Computed values

Formula  Space group  Theory  Result
Hf₂NbC₃  P3̄m1  PET-OMat-S (machine-learned potential)  elastic stiffness coefficient c44 191.4 GPa; Poisson's ratio (Voigt–Reuss–Hill average) 0.214; polycrystalline longitudinal sound velocity 6.567 km s⁻¹; polycrystalline shear wave velocity 3.961 km s⁻¹; Θ_D (elastic) 567.7 K
Mg₃BeN₂O  P4/mmm  MACE-MPA-0+D3(BJ) (machine-learned potential)  elastic stiffness coefficient c44 66.15 GPa; Poisson's ratio (Voigt–Reuss–Hill average) 0.248; polycrystalline longitudinal sound velocity 9.865 km s⁻¹; polycrystalline shear wave velocity 5.714 km s⁻¹; Θ_D (elastic) 875.2 K
In₃Al₃P₅As  P3m1  PET-OMAD-S (machine-learned potential)  elastic stiffness coefficient c44 28.38 GPa; Poisson's ratio (Voigt–Reuss–Hill average) 0.299; Vickers hardness predicted by an empirical model 4.988 GPa; polycrystalline longitudinal sound velocity 5.432 km s⁻¹; polycrystalline shear wave velocity 2.910 km s⁻¹; Θ_D (elastic) 339.1 K
Ga₃AlN₃P  R3m  MACE-MPA-0 (machine-learned potential)  elastic stiffness coefficient c44 52.40 GPa; Poisson's ratio (Voigt–Reuss–Hill average) 0.270; Vickers hardness predicted by an empirical model 9.009 GPa; polycrystalline longitudinal sound velocity 6.305 km s⁻¹; polycrystalline shear wave velocity 3.542 km s⁻¹; Θ_D (elastic) 492.9 K
RhNi₂Al₃  P3̄m1  SevenNet-l3i5 (machine-learned potential)  elastic stiffness coefficient c44 30.16 GPa; Poisson's ratio (Voigt–Reuss–Hill average) 0.396; polycrystalline longitudinal sound velocity 5.700 km s⁻¹; polycrystalline shear wave velocity 2.369 km s⁻¹; Θ_D (elastic) 342.4 K
Li₂Ca₂PAs  P6̄m2  MACE-MPA-0 (machine-learned potential)  elastic stiffness coefficient c44 34.52 GPa; Poisson's ratio (Voigt–Reuss–Hill average) 0.209; polycrystalline longitudinal sound velocity 5.815 km s⁻¹; polycrystalline shear wave velocity 3.526 km s⁻¹; Θ_D (elastic) 425.6 K
Ta₂NiAl₃  R3̄m  PET-OMat-S (machine-learned potential)  elastic stiffness coefficient c44 114.8 GPa; Poisson's ratio (Voigt–Reuss–Hill average) 0.222; polycrystalline longitudinal sound velocity 5.837 km s⁻¹; polycrystalline shear wave velocity 3.489 km s⁻¹; Θ_D (elastic) 468.3 K
CaNiAgSi₂  I4̄m2  PET-OMat-S (machine-learned potential)  elastic stiffness coefficient c44 48.55 GPa; Poisson's ratio (Voigt–Reuss–Hill average) 0.308; polycrystalline longitudinal sound velocity 5.422 km s⁻¹; polycrystalline shear wave velocity 2.856 km s⁻¹; Θ_D (elastic) 367.7 K